r2SCAN meta-GGA predicts that tetragonal Lu2Pd2Pb (space group P4/mbm, #127) has a net magnetization of 0.0 μ_B/atom.
r2SCAN+rVV10 gives 4H-NbSe2 (space group P-6m2) (remark: the magnetic order is undecided) a net magnetization of 0.3 μ_B/atom.
r2SCANh predicts that LiNbO3-type ZnSnO3 has a net magnetization of 0.0 μ_B/atom.
r2SCAN meta-GGA predicts that hexagonal BaAu4Zn6 (space group P-6m2, #187) has a net magnetization of 0.0 μ_B/atom.
HSE06 hybrid DFT gives orthorhombic La4O4Se3 (space group Amm2, #38) a net magnetization of 0.0 μ_B/atom.
r2SCAN+rVV10 gives NiAuZn (space group P4mm) a net magnetization of 0.0 μ_B/atom.
r2SCAN meta-GGA predicts that CuZn14Ga4Al5V8N32 (space group P1) has a net magnetization of 0.0 μ_B/atom.
r2SCAN+U predicts that orthorhombic Sr(VO)2(AsO4)2 (space group P212121, #19) (remark: the magnetic order is undecided) has a net magnetization of 0.0 μ_B/atom.
r2SCAN meta-GGA predicts that monoclinic HgAl2SiO6 (space group C2, #5) has a net magnetization of 0.0 μ_B/atom.
r2SCAN+D4 predicts that tetragonal GeSeS (space group P42/nmc, #137) has a net magnetization of 0.0 μ_B/atom.
r2SCAN meta-GGA predicts that orthorhombic Mg3BeTe4 (space group Pmn21, #31) has a net magnetization of 0.0 μ_B/atom.
HSE06 hybrid DFT predicts that Ge3N4 (space group I-43d) has a net magnetization of 0.0 μ_B/atom.
HSE06 hybrid DFT predicts that orthorhombic Be2B2O5 (space group Cmc21, #36) has a net magnetization of 0.0 μ_B/atom.
r2SCAN+D4 gives orthorhombic La3GeTe2 (space group Fddd, #70) a net magnetization of 0.0 μ_B/atom.
r2SCAN meta-GGA gives orthorhombic Lu6PdGe2Si8 (space group Pmm2, #25) a net magnetization of 0.0 μ_B/atom.
r2SCAN meta-GGA gives monoclinic Y3Hf4N8 (space group C2/m, #12) a net magnetization of 0.0 μ_B/atom.